wurtzite aluminium nitride in P6₃mc, Sc_Al–v_N center, q = +1 by r2SCAN (remark: such values missed their lab check) -> mean N 1s BE shift vs. defect-free bulk in the initial-state approximation (2 atoms 2.5 Å from the defect centre, lower-valued of 2 groups at this distance) 0.32 eV, initial-state ΔE_B(N 1s) w.r.t. perfect crystal (one atom at r = 2.5 Å from defect center, higher-valued of 2 site types at this r) 0.42 eV, N 1s initial-state CLS (binding-energy scale, perfect-crystal reference) of one atom at a distance of 2.8 Å from the defect centre 1.06 eV, mean N 1s BE shift vs. defect-free bulk in the initial-state approximation (3 atoms 3.2 Å from the defect centre, lower-valued of 2 groups at this distance) 0.70 eV, initial-state ΔE_B(N 1s) w.r.t. perfect crystal (one atom at r = 3.2 Å from defect center, higher-valued of 2 site types at this r) 0.74 eV, ΔE_B(N 1s) relative to the perfect crystal (initial state, mean of 2 atoms 3.6 Å from the defect centre) 0.65 eV